Formula, Symmetry, Theory, Result
hexagonal TiAuS2, "P6_3/mmc, hexagonal", r²SCAN, conduction-band effective mass parallel to the ab plane 1.3 m₀; me* along c 2.8 m₀
CsAlTe2, C2/c, r2SCAN+rVV10, out-of-plane (⊥ ab) electron effective mass m* 0.44 m₀; electron effective mass me* along the a direction 0.71 m₀; electron effective mass me* along the b direction 2.1 m₀
triclinic SnAg2TlBr8, "P-1, triclinic", r2SCAN+rVV10, electron effective mass me* (4° off the b-axis) 1.3 m₀; electron effective mass at 16° from the normal to the ab plane 4.1 m₀
monoclinic SnCrLi4O6, "C2, monoclinic", r2SCAN+U, me* along [101] 5.7 m₀; electron effective mass me* along the b direction 26 m₀; me* along [10−1] 37 m₀
triclinic C10H7Br5O, "P-1, triclinic", r2SCAN+rVV10, me* at 11° from c 2.6 m₀; me* at 14° from the (010) plane normal 6.7 m₀; CB effective mass me* at 8° from the a* direction 26 m₀
monoclinic Y13La3O24, "C2, monoclinic", r²SCAN, electron effective mass at 6° from the a axis 0.63 m₀; electron effective mass perpendicular to that direction 0.69 m₀
monoclinic HgSr2O2Br2, "C2/m, monoclinic", r²SCAN, electron effective mass at 9° from the a axis 0.44 m₀; electron effective mass at 9° from the normal to the ab plane 0.54 m₀; electron effective mass me* along the b direction 0.59 m₀
tetragonal OsLiRbO4, "I-4, tetragonal", r²SCAN, conduction-band effective mass parallel to the ab plane 7.9 m₀; me* along c 11 m₀
trigonal AlYbLiCl6, "P-31c, trigonal", r²SCAN, conduction-band effective mass parallel to the ab plane 1.3 m₀; me* along c 1.1 m₀
tetragonal SnMnSr2O6, "P4/mmm, tetragonal", r2SCAN+U, conduction-band effective mass parallel to the ab plane 0.27 m₀
orthorhombic InNaBr4, "P2_12_12_1, orthorhombic", r2SCAN+rVV10, electron effective mass me* along the b direction 0.44 m₀; electron effective mass me* along the a direction 0.46 m₀; me* along c 0.52 m₀
trigonal ScCaNaBr6, "P-31c, trigonal", r2SCAN+rVV10, conduction-band effective mass parallel to the ab plane 6.3 m₀; me* along c 36 m₀